Simulation summary

With r²SCAN, we obtain for CsNaPbF$_{6}$ in P312 an enthalpy of formation of -2.59 eV atom⁻¹.